Simulation summary

Task: estimate the r2SCAN+rVV10 with HSE06 band edges result for interstitial N in Al2SbAs (P-4m2) (an ordered alloy) (remark: a lower state may be missing; a charge may not be stable).
Answer: lowest stable charge -3 e

Task: estimate the DD-RSH-CAM result for the point defect B$_\text{Se}$ in alpha-Bi$_2$Se$_3$ (on the 3a site with 6 Bi neighbours at a mean 3.07 Å) (remark: a charge may not be stable; a further charge may be stable; this method missed its lab check).
Answer: lowest stable charge -3 e

Task: estimate the HSE06 result for the point defect Zr$_\text{Hf}$ in HfO$_2$ (Pca2$_1$) (remark: the carriers may be the host's own; a charge may not be stable; a further charge may be stable).
Answer: lowest stable charge -4 e

Task: estimate the r2SCAN with HSE06 band edges result for the point defect Fe$_\text{Al}$ in Al$_5$O$_{12}$Y$_3$ garnet (on the 24d site with 4 O neighbours at a mean 1.77 Å) (remark: a charge may not be stable; the carriers may be the host's own; this method missed its lab check).
Answer: lowest stable charge -2 e

Q: What does DD-RSH-CAM give for the point defect Pd$_\text{i}$ in trigonal FOY (remark: a further charge may be stable; a lower state may be missing; this method missed its lab check)?
A: The lowest stable charge is -2 e.

Task: estimate the DD-RSH-CAM result for the point defect Ag$_\text{i}$ in cristobalite-like GeSe$_2$ (I$\bar{4}$2d) (remark: a lower state may be missing; a charge may not be stable; a further charge may be stable; this method missed its lab check).
Answer: lowest stable charge -2 e

Q: What does HSE06 give for the point defect Bi$_\text{Se}$ in alpha-GeSe (remark: a further charge may be stable; not checked against measurements)?
A: The lowest stable charge is -1 e.

Q: What does r2SCAN with HSE06 band edges give for the point defect F$_\text{i}$ in C-type La$_2$O$_3$ (remark: a lower state may be missing)?
A: The lowest stable charge is -1 e.

Task: estimate the r2SCAN with HSE06 band edges result for C on Al's site in GaAl7N8 (Cm) (an ordered alloy, on the 4b site with 4 N neighbours at a mean 1.89 Å) (remark: a charge may not be stable; this method missed its lab check).
Answer: lowest stable charge -3 e

Q: What does HSE06 give for the point defect Sr$_\text{In}$ in ordered In$_{0.25}$Al$_{0.75}$P (P$\bar{4}$3m) (an ordered alloy) (remark: a further charge may be stable; not checked against measurements)?
A: The lowest stable charge is -1 e.

Q: What does HSE06 give for the point defect Re$_\text{Zn}$ in ordered Mg$_{0.5}$Zn$_{0.5}$Se (P$\bar{4}$m2) (an ordered alloy)?
A: The lowest stable charge is 0.00 e.